- Si vacancy with added 4 H near the interface of SiO<sub>2</sub> on Si<sub>0.75</sub>Ge<sub>0.25</sub>(001) strained to Si, in the Si<sub>0.75</sub>Ge<sub>0.25</sub>, 3.5 Å away from interface 1: HSE06 (remark: one site in one model; a nearby site is lower; a lower state of another sort isn't counted; includes a wider rearrangement of the stack; not checked against measurements) binding energy (positive if bound) relative to 4 separate atoms of interstitial H 8.3 Å into the Si0.75Ge0.25 (Fermi level at the VBM of Si0.75Ge0.25) 7.29 eV, binding energy (positive if bound) relative to 4 separate atoms of interstitial H 8.3 Å into the Si0.75Ge0.25 (Fermi level at mid-gap of Si0.75Ge0.25) 9.08 eV